Simulation summary

At the DD-PBE0 on HSE06 geometries level, a Fe dopant on a Si site (FeSi) in β-silicon nitride (P6_3/m) (charge 0, spin 2, about Cs symmetry, nucleus: N with 2 Si at 1.70 to 1.71 Å and 1 Fe at 1.86 Å, 1.86 Å from the atom with the most spin, mean of 2 alike) (remark: the ground state is unsure) shows an isotropic hyperfine parameter A_iso of ¹⁴N of 5.89 MHz, a ¹⁴N dipolar HFCC A_dip (A∥ = A_iso + 2A_dip) of 1.44 MHz, a CQ(¹⁴N) of -0.85 MHz and a spin-up minus spin-down electron count in the atom's Voronoi cell of 0.142 electrons.